First-principles data

Within r2SCAN, Mn substituting for Al at the (101)[010] symmetric tilt grain boundary in θ-CuAl2 (substituting for Al 2.4 Å from the boundary plane, one solute atom per 0.92 nm²) (remark: not checked against measurements; a lower structure of the clean boundary exists) is found to have a segregation energy from a substitutional site in bulk CuAl2 (negative if bound) of -0.11 eV.
Within r2SCAN, Si substituting for Cu at the metastable form of the coincidence interface of Al-terminated θ-CuAl2(001) with Ta-terminated WC-type TaN(0001) (substituting on the most open Cu site, one solute atom per 1.08 nm², matched at 3:15 surface cells, rotated by 15°, TaN strained by 0.1% and -3.7%) (remark: not checked against measurements; an idealized interface, with no sites tried inside the TaN; the clean interface may be only metastable) is found to have a segregation energy from a substitutional site in bulk CuAl2 (negative if bound) of -1.27 eV.
S substituting for Al at the coincidence interface of Al-terminated θ-CuAl2(001) with O-terminated α-quartz SiO2(0001) (areal solute density 1/1.08 nm⁻², commensurate 3:5 surface cells, θ = 15°, ε(SiO$_{2}$) = 3.5%, -0.4%) was studied in r2SCAN (remark: not checked against measurements; an idealized interface, with no sites tried inside the SiO2; the partner has distorted), where its segregation energy from a substitutional site in bulk CuAl2 (negative if bound) (most stable site) equals -1.94 eV.